Calculated properties

Task: estimate the HSE12 result for a (10-10)-oriented Sc3PtGa2Al3 surface (space group #189) (5.8 Å thick layer).
Answer: electronic density of states near the Fermi level (within about 0.2 eV) 0.859 states/eV per atom

Task: estimate the DFT-PBEsol result for YSc2InN4 (space group #74).
Answer: average volume per atom 12.3 Å^3/atom